r2SCAN+rVV10 run on clean (110) surface of GaSb, reaction Zn (adatom) + Ga (top layer) → Zn (top layer) + Ga (adatom) (incorporation of an adatom), 1.58 nm² cell finished: Bader charge of the Zn atom in the top layer = 0.34 e
PW6B95-D3(BJ)//ωB97X-D3(BJ) run on the gas-phase ligand exchange InF3 + GeH4 → InHF2 + GeH3F (remark: not checked against measurements) finished: molar reaction enthalpy Δ_rH at T = 298 K = -40.3 kJ mol⁻¹
DFT-r2SCAN run on amorphous In-Ga-O with In:Ga = 3:1, O atom (bonded to 4 In; 2.39 Å from the defect) at interstitial H (charge -1; as H on metal; nearest metals In at 2.0 Å, In at 2.1 Å, In at 2.1 Å, In at 2.4 Å and In at 4.0 Å) (remark: not checked against measurements; a learned potential made the glass; usually not the lowest form at this charge; without the cell's charged background, about 0.2 eV higher per unit of positive charge; with the core hole its sign may differ) finished: ΔE_B(O 1s, initial state) with respect to the pristine-film O average = -0.56 eV, change in the atom's initial-state O 1s binding energy on introducing the defect = -0.23 eV
rev-vdW-DF2 run on clean β-Si3N4(0001) surface, band of the rock of CH3 bonded to N (mixed with the antisymmetric deformation of CH3 bonded to N; the highest in wavenumber of 3 such; one mode per cell) at the reacting site after the step SiMe3(NMe2) → SiMe3* + NMe2*, 1.5 nm² cell (remark: such values missed their lab check in r2SCAN+rVV10; the product may have lower forms) finished: wave number (harmonic) = 1273 cm^-1
r2SCAN on HSE06 geometries run on wurtzite GaN, complex of a P-on-N substitution and a Li-on-Ga substitution, charge +1, spin 1/2, about C1 symmetry (remark: this charge is never the stable one) finished: total net spin on gallium atoms = 0.12 electrons, total net spin on lithium atoms = 0.02 electrons, total net spin on nitrogen atoms = 0.43 electrons, total net spin on phosphorus atoms = 0.44 electrons
r2SCAN+rVV10 run on single O atom on free-standing graphene with a six-atom, one-ring hole whose 6 edge atoms are each terminated by one F, where it lands finished: largest harmonic wavenumber from the guest-only partial Hessian (sheet frozen) = 754 cm^-1, 2nd highest harmonic normal-mode frequency of the guest with all host atoms fixed = 488 cm^-1, 3rd highest harmonic normal-mode frequency of the guest with all host atoms frozen = 407 cm^-1
r2SCAN molecular dynamics run on bare Si0.5Ge0.5(100), with buckled dimers (p(2×2)), one impact of a neutral 50 eV Ar atom, incident at 75° from the normal, on a line that passes 1.37 Å from Ge 1.4 Å below the top and 1.78 Å from Si 0.9 Å below the top, slab at 0 K, at the moment of the greatest force on the projectile (remark: one trajectory, not a mean) finished: F_projectile = 13.4 eV/Å, projectile distance to the closest germanium atom = 1.91 Å, vertical distance of the projectile below the host's top atom (negative above it) = 0.20 Å, projectile kinetic energy = 43.89 eV
r2SCAN with half a core hole run on amorphous Ga-Zn-O with Ga:Zn = 2:1, O atom (neighbours Ga at 1.91 Å (which has 3 O), Zn at 1.94 Å (4 O), Zn at 2.11 Å (4 O), Zn at 2.13 Å (4 O); 2.37 Å from the defect) at an O vacancy (charge 0; the missing O was bonded to 2 Ga and 1 Zn; nearest metals Ga at 1.4 Å, Ga at 1.5 Å, Zn at 2.1 Å, Zn at 3.1 Å and Ga at 3.1 Å), 1 eV broadening, energy scale calibrated to ZnO's measured peak (remark: such values missed their lab check; a learned potential made the glass) finished: oxygen K-edge XAS onset (0.25 Mb cross-section threshold) = 531.91 eV, E_centroid (O K-edge XAS, 528–548 eV) = 538.85 eV, energy position of peak 1 of 2 in the O K-edge X-ray absorption near-edge structure = 535.8 eV, O K-edge XAS peak position (peak 2 of 2) = 545.9 eV
r2SCAN molecular dynamics run on Si(111), with one H on each top Si atom, after 7.8 exchanges per nm² of H for F, one impact of a neutral 50 eV Ar atom, incident along the normal, aimed at a point 0.1 Å from the highest Si atom, on a line that passes 0.10 Å from F 1.6 Å above the top and 0.10 Å from Si at the top, slab at 0 K, depths below the host's highest atom, negative above it (remark: the slab is thin for this impact; one trajectory, not a mean) finished: depth of the projectile at t = 44.5 fs = -2.12 Å, depth of the projectile at t = 69.6 fs = -2.15 Å, depth of the projectile at t = 99.3 fs = -2.30 Å, depth of the projectile at t = 136.9 fs = -2.71 Å, depth of the projectile at t = 206.4 fs = -3.74 Å, depth of the projectile at t = 241 fs = -4.31 Å
DFT-PBEsol run on adsorbate-free Ru(0001), band of the antisymmetric N-C stretch of CH3 bonded to N (mixed with the rock of CH3 bonded to N; one mode per cell) at the reacting site before the step NMe2* → NMe* + CH3* (earlier: NMe2 is adsorbed alone), 1.0 nm² cell (remark: not checked against measurements) finished: per-cell infrared absorption intensity for light polarized normal to the surface = 0.1 km/mol
DFT-PBEsol run on Hf0.25Zr0.75O2:Sc (Pca2₁, 12.5% cation-site substitution, 3.12% of O sites vacant for charge balance), stress-free, one quasi-random Zr21Hf7Sc4O62 cell, uniform polarization reversal with oxygen crossing the cation planes, through Pbcm (remark: not checked against measurements) finished: barrier height for polarization switching = 168.9 meV per formula unit, energy offset of the reversed-polarization state from the starting state, without dopant migration = 12.6 meV per formula unit, P_s along c (ΔP/2) = 73.1 μC cm⁻²
PBE0-D3(BJ)/SMD//B3LYP-D4 run on splitting of the silicon–nitrogen bond of SiF2-NH in the SiF2NH(SiH2NH) ring, a molecular model of silicon nitride, on reaction with H3PO4 in water, 3 further explicit waters, etchant at 1 mol/L, associative path (remark: this method missed its lab check; no saddle was found, so a constrained structure stands in for it) finished: ΔG‡(TS1) vs. separated reactants (Si–O formation, 25 °C) = 30.4 kJ mol⁻¹